rVV10 predicts that MnNBr (P-6m2, No. 187) (at 2 GPa) (remark: not the ground state) has a ΔV/V of -4.962 %.

GGA-PBEsol gives SrCaTi2O6 (I-42m) (at 2 GPa) a ΔV/V of -1.060 %.

GGA-PBE gives Cs2BaPbCl6 (P4/mmm, No. 123) (at 4 GPa) a ΔV/V of -13.76 %.

GGA-PBEsol gives YInAlN3 (I4mm, No. 107) (at 5 GPa) a ΔV/V of -2.640 %.

GGA-PBEsol gives SnGe2Te3 (I4/mmm, No. 139) (at 6 GPa) a ΔV/V of -9.136 %.

GGA-PBE gives Li2IrFeO4 (R-3m) (at 1.5 GPa) (remark: doubtful: the run may have ended in a false, metastable or unconverged electronic or spin state) a ΔV/V of -1.149 %.

GGA-PBEsol predicts that Zr4In2BO (P-3m1, No. 164) (at 2 GPa) has a ΔV/V of -1.666 %.

GGA-PBEsol gives Na3SbS3 (R3c, No. 161) (at 4 GPa) a ΔV/V of -10.98 %.